{"compound": "ordered BiSeI0.25Cl0.75", "space_group": "Pm", "method": "r2SCAN+SOC", "calculated band gap [eV]": 1.01}
{"compound": "In5Ga3Te4Se4", "space_group": "P3m1", "system": "I substituting for Se (site 2 of 4), 1 in 12", "method": "r2SCAN+D3(BJ)", "substitution energy [eV]": 0.85}
{"compound": "MoPt5Cu4(101) surface", "space_group": "P4/mmm", "system": "10.9 Å thin film", "method": "DFT-PBEsol", "work function [eV]": 5.10}
{"compound": "AgCu2", "space_group": "Fd-3m", "system": "neutral Ag vacancy, 24-atom cell", "method": "SCAN", "density of states within about 0.4 eV of the Fermi level [states/eV per atom]": 0.293}
{"compound": "BeZnS2(010) surface", "space_group": "Pmn2_1", "system": "7.2 Å thin film", "method": "DFT (LDA)", "electron affinity [eV]": 3.24}
{"compound": "La2ScGe2", "space_group": "P4/mbm", "system": "(100) surface, 11.2 Å film", "method": "PET-OMat-S (machine-learned potential)", "surface energy [J/m²]": 1.08}
{"compound": "KTlSe3", "space_group": "Cmc2_1", "method": "DFT-r2SCAN", "volume [Å³ per atom]": 30.3}
{"compound": "AgVO3", "space_group": "C2/c", "system": "Ta substitutional on vanadium (Ta_V), 1-in-8 replacement", "method": "GAM", "remark": "doubtful: it includes the strain energy of another functional's geometry", "substitution energy [eV]": -1.04}
{"compound": "Y3Ag3Si2Ge", "space_group": "P31m", "method": "HSEsol", "density of states within about 0.4 eV of the Fermi level [states/eV per atom]": 0.112}
{"compound": "Cd5HgS2Se4", "space_group": "P3", "system": "Au substituting for Cd (next to 1 S and 3 Se), 1 in 15", "method": "DFT-r2SCAN", "lattice constant a [Å]": 7.378, "lattice constant c [Å]": 7.019, "mean distance from the doped site to its 4 nearest neighbours [Å]": 2.564, "change in volume per atom [%]": -0.696}
{"compound": "Ru2Rh(10-11) surface", "space_group": "P-3m1", "system": "9.2 Å thin film", "method": "DFT-r2SCAN", "density of states within about 0.2 eV of the Fermi level [states/eV per atom]": 1.341}
{"compound": "Co2Pt(100) surface", "space_group": "Pnma", "system": "10.3 Å thin film", "method": "mBEEF", "work function [eV]": 4.72}
{"compound": "Ta(001) surface", "space_group": "Im-3m", "system": "14.8 Å thin film", "method": "PET-OMAD-S (machine-learned potential)", "surface energy [J/m²]": 2.76, "measured": "Ta (Im-3m): mean surface energy 2.5 J/m² (solid at melting point)"}
{"compound": "BaPdP(11-20) surface", "space_group": "P-6m2", "system": "4.2 Å thin film", "method": "optB88-vdW", "work function [eV]": 2.80}
{"compound": "Fe4AlSi3", "space_group": "P4/mmm", "system": "neutral vacancy on the Fe sublattice (V_Fe), periodic cell with 32 atoms", "method": "MS1", "density of states within about 0.4 eV of the Fermi level [states/eV per atom]": 0.315}
{"compound": "NiAl5", "space_group": "P-3m1", "system": "(10-10) surface, 4.9 Å film", "method": "DFT-r2SCAN", "work function [eV]": 4.19}